Computed values

PBEsol gives the Au_Li defect in tetragonal LiPt3CdZn3 intermetallic [P-4m2, #115] (1/4 substitution) a lattice constant a of 3.814 Å, a lattice constant c of 8.104 Å, a mean distance from the doped site to its 12 nearest neighbours of 2.756 Å and a change in volume per atom of 1.375 %.
MS2 gives the Si_Ni[0] defect (site 1 of 2) in orthorhombic Ni2Si (dinickel silicide) [Pnma, #62] (24-atom host supercell) a density of states within about 0.4 eV of the Fermi level of 0.398 states/eV per atom.
PBEsol predicts that a (001) slab of orthorhombic tantalum niobium germanide (Ta2NbGe6) [C222, #21] (13.5 Å slab) has a surface energy of 2.06 J/m².
PBE predicts that the F_O defect in LiNbO3-type magnesium metasilicate (1/24 substitution) has a computed widest gap near the Fermi level of 3.164 eV and a computed gap between filled and empty levels of 0.323 eV. In experiments on undoped MgSiO3 (enstatite, Pbca), the band gap is 8.8 eV (300 K, normal-incidence specular reflectance).
PBE+D3(BJ) gives P4Se5S [Cm] a computed band gap of 0.00 eV.
HSE06@PBE predicts that tetragonal K2PdCl4 (potassium tetrachloropalladate) [P4/mmm, #123] has a computed gap between filled and empty levels of 2.986 eV.
PBEsol predicts that cubic Cu3Ni intermetallic [Pm-3m, #221] has a transverse speed of sound in a polycrystal of 2.549 km/s and an elastic Debye temperature of 383.3 K.
PW91 predicts that a (110) slab of cubic RuRhAgAl intermetallic [F-43m, #216] (8.7 Å slab) has a density of states within about 0.2 eV of the Fermi level of 1.441 states/eV per atom.
PBEsol gives a (110) slab of zircon-type yttrium orthovanadate (7.5 Å slab) a surface energy of 0.82 J/m².
PBE+D3(BJ) gives the V_S[0] defect in hexagonal WMoS2Se2 [P-6m2, #187] (24-atom host supercell, chemical potentials taken from the elemental phases) a defect formation energy of 3.74 eV.
PBE predicts that a (100) slab of monoclinic Ta2NbAl9 intermetallic [C2/m, #12] (20.4 Å slab) (remark: doubtful: it includes the strain energy of another functional's geometry) has a surface energy of 1.72 J/m².
PBE+D3(BJ) predicts that monoclinic PtSSe [P2_1/m, #11] (remark: doubtful) has a density of states within about 0.2 eV of the Fermi level of 0.165 states/eV per atom.
PBEsol predicts that cubic Ba2SbVO6 [Fm-3m, #225] (remark: doubtful) has a density of states within about 0.4 eV of the Fermi level of 0.410 states/eV per atom and a spin polarisation near the Fermi level of 95.48 %.
PW91 predicts that the V_Ga[0] defect (site 1 of 2) in trigonal gallium aluminum nitride (Ga2AlN3) [P3m1, #156] (24-atom host supercell, chemical potentials taken from the elemental phases) (remark: doubtful: it includes the strain energy of another functional's geometry) has a defect formation energy of 6.73 eV.
SCAN gives rhombohedral LaTiO3 (lanthanum titanium trioxide) [R-3c, #167] (remark: doubtful: it includes the strain energy of another functional's geometry) an energy of formation of -3.59 eV per atom.
HSE06@PBE predicts that a (010) slab of monoclinic MgCd3S2Se2 [Cm, #8] (6.3 Å slab) has a computed band gap of 2.77 eV.